{"compound": "diamond cubic Si", "space_group": "Fd-3m", "system": "interstitial Fe next to interstitial H, charge +2, spin 3/2, about Cs symmetry, nucleus: Si with 4 Si at 2.36 to 2.41 Å and 1 Fe at 2.77 Å, 2.77 Å from the atom with the most spin, mean of 2 alike", "method": "hybrid DFT (HSE06)", "remark": "the isotropic part lacks core polarization", "weakest principal silicon-29 hyperfine coupling [MHz]": -4.42, "median-magnitude eigenvalue of A(²⁹Si) [MHz]": -4.96, "²⁹Si principal hyperfine coupling constant of largest magnitude [MHz]": -5.65}